DFT results

With r²SCAN, from the optical spectrum, we obtain for Y3MgN (space group Pm-3m) a plasma frequency of the Drude term of 1.79 eV.
Calculations on Pt12Ga3Sb (space group P4/mmm) with r²SCAN, from the optical spectrum yield a plasma frequency of the Drude term of 2.32 eV.